Calculations on Ti4GaB2S in P-6m2 with PBEsol yield a density of states within about 0.2 eV of the Fermi level of 0.532 states/eV per atom, a shear modulus (Hill average) of 89.19 GPa, a Young's modulus (Hill average) of 220.2 GPa, an elastic constant C11 of 248.5 GPa, an elastic constant C12 of 91.32 GPa and an elastic constant C13 of 83.83 GPa.
Calculations on TaFePtPd in I-4m2 (+2% biaxial strain in the (001) plane) with PBEsol yield a density of states within about 0.2 eV of the Fermi level of 1.073 states/eV per atom, a mean Fermi velocity of 2.643 10⁵ m/s, a spin polarisation near the Fermi level of -65.84 %, a largest spin moment on one atom of 2.004 μB, an energy relative to the unstrained cell of 9.539 meV/atom and a mean in-plane stress, positive in tension of 5.178 GPa.
With PBEsol, we obtain for MgRhZn in I4mm a density of states within about 0.2 eV of the Fermi level of 0.263 states/eV per atom, a mean Fermi velocity of 7.453 10⁵ m/s, a shear modulus (Hill average) of 54.39 GPa, a Young's modulus (Hill average) of 137.9 GPa, an elastic constant C11 of 170.6 GPa and an elastic constant C12 of 87.52 GPa.
Calculations on Sr2CuZn in R3m (+1.2% uniaxial strain along [11-20]) with r2SCAN yield a density of states within about 0.2 eV of the Fermi level of 0.667 states/eV per atom, a mean Fermi velocity of 5.213 10⁵ m/s, an energy relative to the unstrained cell of 0.356 meV/atom and a uniaxial stress, positive in tension of 0.263 GPa.